{"formula": "Pt₃Hf₅", "sg": "P4̄m2, No. 115", "case": "under uniaxial strain of +3% in the [001] direction", "xc": "hybrid DFT (HSE06)", "average DOS within approximately ±0.2 eV of the Fermi level [states/eV per atom]": 0.537, "total energy per atom referenced to zero strain [meV atom⁻¹]": 14.31, "axial stress under uniaxial loading (tensile positive) [GPa]": 7.864}
{"formula": "WC-type molybdenum monophosphide", "case": "under uniaxial strain of +1.6% in the [11̄00] direction", "xc": "hybrid DFT (HSE06)", "average DOS within approximately ±0.2 eV of the Fermi level [states/eV per atom]": 0.300, "average electron speed at the Fermi level [10⁵ m/s]": 7.649, "total energy per atom referenced to zero strain [meV atom⁻¹]": 3.742, "axial stress under uniaxial loading (tensile positive) [GPa]": 5.245}